Simulation summary

r2SCAN+U gives triclinic Fe3OF5 [P1] a nearest-neighbour Fe–O distance of 1.83 angstrom and a nearest-neighbour Fe–F distance of 1.98 angstrom.
DFT (r2SCAN) gives tetragonal Y2MgCu2 [P4/mbm] an avg. Bader vol. (Y) of 17.6 Å^3, an avg. Bader vol. (Mg) of 13.7 Å^3 and an avg. Bader vol. (Cu) of 29.5 Å^3.
DFT (r2SCAN) predicts that tetragonal ScPtGa5 [P4/mmm] has a principal EFG component V_zz at the Sc site of -0.54 ×10²¹ V/m², a Sc quadrupolar asymmetry parameter η_Q of 0.00, a Sc quadrupolar coupling constant C_Q (absolute value) of 2.85 MHz and a highest Sc NQR frequency of 0.611 MHz.
r2SCAN shifted to the HSE06 gap gives orthorhombic CsNaSnF6 [Pbcn] a direct absorption onset at α = 1 μm⁻¹ of 8.15 eV, a calculated optical absorption onset relative to E_g of 0.31 eV, a direct absorption onset at α = 10 μm⁻¹ of 8.56 eV, a coefficient of direct absorption for 589 nm light of 0.00 per μm and a photovoltaic efficiency limit of a 0.5 μm film from direct optical transitions of 0.0 %.
DFT (r2SCAN) gives orthorhombic Ca4CuZn3 [Pmm2] an ε″ (interband, 0.5 eV) of 69, an ε″ (interband, 0.75 eV) of 42, an ε″ (interband, 1 eV) of 22, an ε″ (interband, 1.25 eV) of 19, an ε″ (interband, 1.5 eV) of 12 and an ε″ (interband, 2 eV) of 6.8.
DFT (r2SCAN) predicts that Ta4CSe5 [C2/m] has a 44 component of the elastic stiffness tensor in Voigt notation of 52.3 GPa, a 55 component of the elastic stiffness tensor in Voigt notation of 40.9 GPa, a 66 component of the elastic stiffness tensor in Voigt notation of 47.5 GPa, a 15 component of the elastic stiffness tensor in Voigt notation of 0.6 GPa, a 25 component of the elastic stiffness tensor in Voigt notation of -10.0 GPa and a 35 component of the elastic stiffness tensor in Voigt notation of -20.5 GPa.
DFT (r2SCAN) predicts that SrCaGe3 [Cmcm] has an unscreened Drude plasma energy of 3.40 eV, a lowest bare plasma energy over all polarisations of 2.34 eV, a lowest plasmon excitation energy of 13.11 eV, a solar absorptivity of the opaque material of 53 %, a fraction of daylight transmitted by a 10-nm-thick film of 35 % and a spectral width of the indefinite-permittivity range of 0.04 eV.
DFT (r2SCAN) predicts that cubic BAs [F-43m] has a mean Bader effective charge Q_B of B of 0.21 e and a mean Bader effective charge Q_B of As of -0.21 e.
r2SCAN+rVV10 gives tetragonal Cs2PdI2Br4 [I4/mmm] an I quadrupolar coupling constant C_Q (absolute value) of 1990 MHz, a highest I NQR frequency of 597 MHz, a principal EFG component V_zz at the Br site of 41.1 ×10²¹ V/m², a Br quadrupolar asymmetry parameter η_Q of 0.02, a Br quadrupolar coupling constant C_Q (absolute value) of 307 MHz and a highest Br NQR frequency of 154 MHz.
r2SCAN+rVV10 shifted to the HSE06 gap gives monoclinic CsCuRhBr6 [C2] a long-wavelength refractive index of 2.05, an ε_inf of 4.19, a 589 nm refractive index of 2.20, a zero-frequency electronic birefringence Δn(0) of 0.153, a Δn(589 nm) of 0.351 and a direct absorption onset at α = 1 μm⁻¹ of 1.88 eV.
DFT (r2SCAN) predicts that cubic Sc6BBi2 [Fm-3m] has a 3d-projected local density of states at the Fermi level per eV per scandium atom of 0.83, a 2p-projected local density of states at the Fermi level per eV per boron atom of 0.20, a 6s-projected local density of states at the Fermi level per eV per bismuth atom of 0.018 and a 6p-projected local density of states at the Fermi level per eV per bismuth atom of 0.044.
r2SCAN+rVV10 gives orthorhombic GdScS2I2 [Pmm2] a gadolinium 5d occupation number per atom of 1.8, a gadolinium 4f occupation number per atom of 7.1, a gadolinium 4f band centre (filled states only, valence band top at zero) of -4.09 eV, a scandium 3d occupation number per atom of 1.6, a sulfur 3p occupation number per atom of 4.7 and a sulfur 3p band centre (filled states only, valence band top at zero) of -2.11 eV.